Simulation summary

DFT (r2SCAN) run on hexagonal NbB₂ [P6/mmm], Mg interstitial migration finished: QTAIM (Bader) net atomic charge of Mg at the saddle point = 1.54 e, Mg magnetic moment at the saddle point = 0 μB, relaxation volume at the saddle point = 21.2 Å3, minimum Mg-B distance at the transition state = 1.97 Å, minimum Mg-Nb distance at the transition state = 2.19 Å
DFT (r2SCAN) run on cubic MgO [Fm3̄m], defect pair of substitutional Al on the Mg site and substitutional Li on the Mg site, net charge 0 e finished: QTAIM charge of a single Mg atom 4.4 Å away from the defect centre = 1.67 e
DFT (r2SCAN) run on zinc-blende GaP [F4̄3m], defect pair of substitutional Mg on the Ga site and a P-site vacancy, charge +2, atom: Mg with 3 P at 2.41 Å, part of the defect finished: ground-state Bader charge of Mg = 1.52 e